Computed values

HSE06 on r²SCAN geometries predicts that an O atom (bonded to 3 In and 1 Zn; 4.00 Å from the defect) at an O vacancy holding one H (charge -1; as H on metal; the missing O was bonded to 1 In, 1 Ga and 1 Zn; nearest metals Ga at 1.4 Å, In at 1.7 Å, Zn at 2.2 Å, Zn at 3.3 Å and In at 3.5 Å) in amorphous InGaZnO4 (remark: such values missed their lab check; a learned potential made the glass; metals trap two of the electrons, and in HSE06 such forms are almost never as stable as charge +1) has a C_Q (e²qQ/h) of ¹⁷O of 2.52 MHz.